optPBE-vdW gives Ti4S2Se5Te [#156] an average volume per atom of 22.9 A^3/atom.

PBEsol gives Pt2Ni3Al5 [#123] an average volume per atom of 12.8 A^3/atom.